{"formula": "beta-Si3N4", "sg": "P63/m", "case": "interstitial H, charge -1", "xc": "DFT-r2SCAN", "remark": "such values missed their lab check", "initial-state N 1s core-level binding energy shift relative to pristine bulk for an atom 2.1 Å from the defect center (3rd highest value among 3 inequivalent site types at that distance) [eV]": -1.17, "N 1s binding-energy shift from the defect-free crystal in the initial-state approximation (average of 2 atoms 2.1 Å from the defect center, 2nd highest shift of 3 distinct groups at that distance) [eV]": -0.89, "mean initial-state N 1s core-level shift (ΔBE) from the perfect lattice for 2 atoms in the shell 2.1 Å from the defect center, highest in value of the shell's 3 environments [eV]": -0.72, "N 1s XPS binding energy shift from the pristine host (initial-state approximation, one atom 2.3 Å away from the defect center) [eV]": -0.38, "N 1s XPS binding energy shift from the pristine host (initial-state approximation, one atom 3.3 Å away from the defect center) [eV]": -0.42, "initial-state N 1s core-level shift (CLS) in binding energy vs. pristine bulk, mean over 2 atoms 3.4 Å from the defect centre [eV]": -0.77}
{"formula": "wurtzite GaN", "sg": "P63mc", "case": "O on N's site next to interstitial F, charge 0", "xc": "DFT-r2SCAN", "remark": "such values missed their lab check", "initial-state N 1s core-level shift (CLS) in binding energy vs. pristine bulk, mean over 2 atoms 2.7 Å from the defect centre [eV]": -0.18, "initial-state N 1s core-level shift (CLS) in binding energy vs. pristine bulk, mean over 2 atoms 3.0 Å from the defect centre [eV]": -0.27, "N 1s XPS binding energy shift from the pristine host (initial-state approximation, one atom 3.4 Å away from the defect center) [eV]": 0.33, "N 1s XPS binding energy shift from the pristine host (initial-state approximation, one atom 3.8 Å away from the defect center) [eV]": -0.18, "N 1s XPS binding energy shift from the pristine host (initial-state approximation, one atom 3.9 Å away from the defect center) [eV]": -0.10}